Calculated properties

When Ge in solid solution in Al3Nb (space group No. 139) (rich limits set by the pure elements or spontaneous vacancies, ignoring other compounds) is calculated with r2SCAN (remark: this method missed its lab check), the equilibrium activation energy Q for diffusion via Al vacancies in the Nb-rich limit, measured from its lowest-energy site is 2.63 eV and the Al-rich equilibrium activation enthalpy of diffusion via V_Al, with its most stable site as the zero of energy is 3.27 eV.
We ran RPBE on r2SCAN geometries on K in solid solution in Al3Sc (space group No. 221) (rich limits set by the pure elements or spontaneous vacancies, ignoring other compounds) (remark: the same calculation in r2SCAN missed its lab check) and found that its Al-rich equilibrium activation enthalpy of diffusion via V_Al, with its most stable site as the zero of energy is 4.05 eV and its equilibrium activation energy Q for diffusion via Al vacancies in the Sc-rich limit, measured from its lowest-energy site is 1.54 eV.
We ran RPBE on r2SCAN geometries on Sc in solid solution in Al2Cu (space group No. 140) (rich limits set by the pure elements or spontaneous vacancies, ignoring other compounds) (remark: the same calculation in r2SCAN missed its lab check; this route is in doubt) and found that its equilibrium activation energy Q for diffusion via Al vacancies in the Cu-rich limit, measured from its lowest-energy site is 1.61 eV and its Al-rich equilibrium activation enthalpy of diffusion via V_Al, with its most stable site as the zero of energy is 1.83 eV.
When K in solid solution in Al3Ru2 (space group No. 139) (rich limits set by the pure elements or spontaneous vacancies, ignoring other compounds) is calculated with optB86b-vdW on r2SCAN geometries (remark: the same calculation in r2SCAN missed its lab check; this route is in doubt), the equilibrium activation energy Q for diffusion via Al vacancies in the Ru-rich limit, measured from its lowest-energy site is 2.77 eV and the Al-rich equilibrium activation enthalpy of diffusion via V_Al, with its most stable site as the zero of energy is 5.52 eV.
When Cu in solid solution in AlSc (space group No. 221) (rich limits set by the pure elements or spontaneous vacancies, ignoring other compounds) is calculated with PBEsol on r2SCAN geometries (remark: the same calculation in r2SCAN missed its lab check; this route is in doubt), the equilibrium activation energy Q for diffusion via Al vacancies in the Sc-rich limit, measured from its lowest-energy site is 3.22 eV and the Al-rich equilibrium activation enthalpy of diffusion via V_Al, with its most stable site as the zero of energy is 4.68 eV.